Computed values

At the ωB97X-D3(BJ) level, the protonolysis reaction TiBr4(g) + PH3(g) → Ti(PH2)Br3(g) + HBr(g) shows a Ti-P distance (new bond in the first product) of 2.38 Å, a Ti-P Mayer bond order (new bond in the first product) of 1.16, a Hirshfeld charge on the Ti in the first product of 0.29 e, a H-Br distance (new bond in the second product) of 1.42 Å and a H-Br Mayer bond order (new bond in the second product) of 0.99.